Calculated properties

- Zn17CrW18N36 (No. 12): r2SCAN (remark: the magnetic order is undecided) largest atomic moment 3.05 μB, magnetisation 0.07 T, lead of parallel spins over the best other order 0.0 meV per magnetic atom